Calculated properties

With r²SCAN, we obtain for KNaH4N2 (space group Pm) (at 4.5 GPa) (remark: doubtful) a mh* (harmonic average over directions) of 1.233 mₑ.
Calculations on Ge₃Si₃N₈ (space group Imm2) (+2% biaxial strain in the (001) plane) with GGA-PBE yield a mh* (harmonic average over directions) of 0.745 mₑ, a strain energy of 9.838 meV atom⁻¹ and an average in-plane normal stress (+ tensile, − compressive) of 8.368 GPa.
With Tersoff (force field), we obtain for wurtzite BeO (+1% biaxial strain in the (0001) plane, other dimensions held) a strain energy of 2.543 meV atom⁻¹ and an average in-plane normal stress (+ tensile, − compressive) of 5.385 GPa.
With DFT-LDA, we obtain for Al₂AsSb (space group R3m) a lowest zone-centre optic mode frequency (negative when imaginary) of 58.88 1/cm.